According to r2SCAN+rVV10, a-SiB2N3H4 (density 2.261 g/cm³) (remark: a learned potential made the glass) has an ε∞ of 4.12 and an ε(0) of 7.75.

At the DFT (r2SCAN) level, amorphous silicon aluminum oxynitride (Si0.57Al0.43O0.892N0.595) (remark: a learned potential made the glass) shows an εs of 7.242.

According to r2SCAN+rVV10, a-Zr0.36Hf0.35Al0.29O1.86 (remark: a learned potential made the glass) has a harmonic heat capacity at 100 K of 0.145 J g⁻¹ K⁻¹, a harmonic heat capacity at 150 K of 0.229 J g⁻¹ K⁻¹, a harmonic heat capacity at 200 K of 0.298 J g⁻¹ K⁻¹, a harmonic heat capacity at 250 K of 0.351 J g⁻¹ K⁻¹, a harmonic heat capacity at 300 K of 0.391 J g⁻¹ K⁻¹ and a harmonic heat capacity at 400 K of 0.442 J g⁻¹ K⁻¹.

At the r2SCAN+rVV10 level, a-Hf0.67Ti0.25Ta0.08O2.04 (remark: a learned potential made the glass) shows a harmonic heat capacity at 500 K of 0.376 J g⁻¹ K⁻¹ and a harmonic heat capacity at 600 K of 0.389 J g⁻¹ K⁻¹.